Calculated properties

formula; symmetry; system; theory; remark; result
ZnO (wurtzite), Ca content 8.33% of cation sites; -; (0001) film at +3% biaxial strain, one quasi-random Zn44Ca4O48 cell; r2SCAN+rVV10; -; "mass density ρ 5.351 g/cm³; effective polar phonon frequency for E ⊥ c 380 1/cm; effective polar phonon frequency along c 330 1/cm"
W; Im-3m; Sn on W's site at the 1/2⟨111⟩ screw dislocation, Burgers vector 1/2⟨111⟩, line along ⟨111⟩, one defect per 8.2 Å of line; r2SCAN on PBEsol geometries; this method missed its lab check; defect–dislocation interaction energy, with attraction counted as positive 0.85 eV
gas-phase reaction V(NtBu)I3 → V(NtBu)I2 + I; -; -; a collision-limit estimate on r2SCAN-D4//PBE0-D3(BJ); not checked against measurements; "upper limit of log10 k∞ (k∞ in s⁻¹) at 200 °C -7.8; upper limit of log10 k∞ (k∞ in s⁻¹) at 300 °C -3.3; upper limit of log10 k∞ (k∞ in s⁻¹) at 400 °C -0.1"
B/P co-doped amorphous silica (3 B and 2 P per 14 Si, Si28B6P4O75 supercell); -; reaction P-O + HF → P-F + H-O of one molecule with one P-O bond, at one 1.56 Å bond picked for a low transition state, with the attacked P bonded to 4 O, and the leaving O to 1 P and 1 Si at an angle of 147° to the bond; r2SCAN+rVV10; "the glass is a bond-switching model; other bonds change too; the highest of 3 saddles; the H passes by way of another atom; a higher saddle may lie on the way"; zero-point energy correction to the transition-state energy relative to the free gas and the empty glass 0.04 eV
a-SiO2 (4.1 OH/nm²); -; methylsilane adsorbed, 1.45 nm² cell; r2SCAN+rVV10; "one patch of a glass that a learned potential made; the slab has a lower form"; "difference in cell dipole moment, after minus before adsorption (positive if its positive end points outward) -0.04 e Å; adsorption-energy ZPE correction 0.02 eV; harmonic-limit adsorption entropy at 250 °C, 1 bar -128 J/(mol K)"
O migration along the hcp Ru (10-11)[1-210] symmetric tilt GB; -; -; DFT-r2SCAN; this method missed its lab check; "diffusion barrier of interstitial O along [1-210] 0.95 eV; diffusion barrier of interstitial O along [10-1-2] 1.88 eV"
elementary step CH3OH* → CH3* + OH* on Al-terminated γ-phase TiAl(110); -; -; rev-vdW-DF2; not checked against measurements; reaction energy relative to isolated adsorbed species, without coadsorbate interactions -1.14 eV
β-ZrF4 (100) facet; -; reaction Zr* + 4 F* + pyridine(g) → Zr vacancy + ZrF4(py)(g) (py = pyridine) at a top Zr atom (originally bonded to 6 F), 1.54 nm² cell; rev-vdW-DF2//r2SCAN+rVV10; not checked against measurements; overall ΔE per removed atom 1.56 eV